DFT (r2SCAN) predicts that TaFeSi (tantalum iron silicide) in Cmcm, orthorhombic has a mean Bader basin volume (Ta) of 14.4 Å³, a mean Bader basin volume (Fe) of 11.9 Å³ and a mean Bader basin volume (Si) of 14.2 Å³.
r2SCAN+U+rVV10 gives LiTlMoCl6 in C2 a mean Bader basin volume (Li) of 3.5 Å³, a mean Bader basin volume (Tl) of 31.8 Å³, a mean Bader basin volume (Mo) of 12.5 Å³ and a mean Bader basin volume (Cl) of 31.2 Å³.
DFT (r2SCAN) gives the Ca-Y-Ni compound Ca₃YNi₈ in R3m, rhombohedral a mean Bader basin volume (Ca) of 12.4 Å³, a mean Bader basin volume (Y) of 14.8 Å³ and a mean Bader basin volume (Ni) of 16.1 Å³.
DFT (r2SCAN) gives K2Cu3CdF12 in R-3m a mean Bader basin volume (K) of 23.1 Å³, a mean Bader basin volume (Cu) of 7.2 Å³, a mean Bader basin volume (Cd) of 14.4 Å³ and a mean Bader basin volume (F) of 14.6 Å³.
DFT (r2SCAN) predicts that InTa₅S₈ (indium tantalum sulfide) in C2/m, monoclinic has a mean Bader basin volume (In) of 26.2 Å³, a mean Bader basin volume (Ta) of 13.0 Å³ and a mean Bader basin volume (S) of 21.7 Å³.
r2SCAN+rVV10 predicts that Cs₂NaLi₃Sb₂ (cesium sodium lithium antimonide) in Pm, monoclinic has a mean Bader basin volume (Cs) of 46.0 Å³, a mean Bader basin volume (Na) of 11.4 Å³, a mean Bader basin volume (Li) of 4.6 Å³ and a mean Bader basin volume (Sb) of 73.0 Å³.
DFT (r2SCAN) gives MnCoB in Pnma a mean Bader basin volume (Mn) of 9.4 Å³, a mean Bader basin volume (Co) of 10.2 Å³ and a mean Bader basin volume (B) of 8.9 Å³.
r2SCAN+rVV10 gives Ba2PdP3 in P21/c a mean Bader basin volume (Ba) of 26.2 Å³, a mean Bader basin volume (Pd) of 22.9 Å³ and a mean Bader basin volume (P) of 24.5 Å³.